Computed values

According to PBE, ZrSb [P63/mmc] has a density of 6.92 g/cm³, a cohesive energy of 5.10 eV/atom and a states at Fermi level of 0.75 per eV per atom.
According to r2SCAN+rVV10, V2O(PO4) [I41/amd] has a density of 3.97 g/cm³, an energy above competing phases of -2 meV/atom, a cohesive energy of 6.03 eV/atom and a states at Fermi level of 0.14 per eV per atom.